According to DFT-PBEsol, the band of the Si-Si stretch of SiH3 bonded to Si (mixed with the Si-Si stretch of SiH2 bonded to two Si; motion of the slab's own bonds; one mode per cell) at the reacting site after the step Si2H6(g) → Si2H5* + H* (at an adatom and the nearest rest atom (bare Si and bare Si)) on clean Si(111)-2×2 with adatoms (slab model with a cell area of 1.5 nm²) (remark: the product may have lower forms) has a ν̃_harm of 387 cm-1.